In4BiSb3 (P-43m), +2.4% uniaxial strain along [001] | DFT-LDA (remark: without LO-TO splitting) | highest Γ-point phonon frequency 171 cm-1
ordered Sn0.125Ge0.125Si0.75 (P-42m), -1.2% biaxial strain in the (001) plane | r2SCAN meta-GGA (remark: without LO-TO splitting) | highest Γ-point phonon frequency 483 cm-1